Crystal & Symmetry & Method & Remark & Result \\
\hline
Mg2 Ti3 & I4/mmm & r2SCAN & the magnetic order is undecided & net moment 0.00 μB per atom \\
Se5 Zr3 & Cmc2_1 & r2SCAN+rVV10 & - & energy of formation -1.59 eV per atom \\
Ca3 O1 S4 Ti1 & P1 & r2SCAN & - & volume 20.7 Å³ per atom \\
Cu2 F6 Na1 & C2/m & r2SCAN & - & swelling with the Na, against the emptied crystal 11.0 %; mean voltage for removing all the Na 5.65 V; mean binding energy of the Na 5.65 eV per atom; energy above rivals with all the Na removed 45 meV per atom; energy above rivals once emptied of Na 45 meV per atom \\
Zr2SiN4 & Fd-3m & the learned potential PET-MAD, at its own relaxed structure and not DFT's & - & volume in a learned potential, at its own relaxed structure 11.79 Å³ per atom; formation energy in a learned potential, at its own relaxed structures -1.402 eV per atom; energy above rivals in a learned potential, at its own relaxed structures 237 meV per atom \\
Ba3Sb4 & P41 & the learned potential PET-MAD, at its own relaxed structure and not DFT's & - & volume in a learned potential, at its own relaxed structure 40.74 Å³ per atom; formation energy in a learned potential, at its own relaxed structures -1.003 eV per atom; energy above rivals in a learned potential, at its own relaxed structures 103 meV per atom \\
Ni2 O6 Te1 & P312 & r2SCAN & - & shear modulus 33 GPa; Young's modulus 82 GPa \\
Ge1 Sb1 Te3(01-18) surface & R3m & r2SCAN+rVV10 & - & surface energy 0.34 J/m² \\
In1 Mo1 V2 & Fm-3m & r2SCAN & - & density 8.06 g/cm³; energy above competing phases 172 meV/atom; cohesive energy 4.28 eV/atom; states at Fermi level 0.48 per eV per atom \\
Lu1 Mg1 O6 Sn1 Y1 & R3 & r2SCAN & - & density 6.72 g/cm³; energy above competing phases 72 meV/atom; cohesive energy 6.10 eV/atom \\
Hf1 Ni2 O5 & Pbam & r2SCAN+U & - & energy above competing phases 81 meV/atom \\
VSbS3 & Pnma & r2SCAN+rVV10 & - & density 4.34 g/cm³; cohesive energy 4.19 eV/atom \\
NiGaO3 & P-1 & r2SCAN+U & - & largest atomic moment 1.68 μB; magnetisation 0.00 T; lead of parallel spins over the best other order -2 meV per magnetic atom \\
Bi3 Gd1 O6 & C2/c & r2SCAN+rVV10 & - & energy of formation -1.94 eV per atom \\
Al2 Ga1 O6 Sc1 & R3 & G0W0 from r2SCAN & - & theoretical excess of the least direct gap over the band gap by G0W0, before the exciton 0.00 eV \\
Hf2 Mn1 N5 Ta1 & C2/m & r2SCAN & - & energy of formation -1.43 eV per atom \\
Al1 O6 Ta1 Ti1 & P321 & r2SCAN & - & density 6.40 g/cm³; energy above competing phases 27 meV/atom; cohesive energy 6.90 eV/atom \\
Co1 Ga1 Ge1 O5 & P-1 & r2SCAN+U & - & net moment 0.00 μB per atom \\
Cu1 Mn2(113) surface & Fmmm & r2SCAN & - & surface energy 1.57 J/m² \\
Ca1 O6 Ru1 Sc1 Sr1 & P2_1 & r2SCAN & - & largest altermagnetic splitting 0.09 eV; mean altermagnetic splitting 0.015 eV; lead of the best altermagnetic order over the best other -0.5 meV per magnetic atom \\
Cs2NaMoCl6 double perovskite & Fm-3m & r2SCAN+U+rVV10 & - & shear modulus 16 GPa; Young's modulus 40 GPa \\
Bi1 F1 Sn2 & R-3m & r2SCAN+rVV10 & - & density 8.07 g/cm³; energy above competing phases 288 meV/atom; cohesive energy 3.22 eV/atom; states at Fermi level 0.25 per eV per atom \\
B1 Hf1 O5 Rh1 & Pc & r2SCAN & - & energy of formation -2.50 eV per atom \\
RhNbF8 & C2/c & the learned potential PET-MAD, at its own relaxed structure and not DFT's & - & volume in a learned potential, at its own relaxed structure 11.50 Å³ per atom; formation energy in a learned potential, at its own relaxed structures -2.639 eV per atom; energy above rivals in a learned potential, at its own relaxed structures 85 meV per atom \\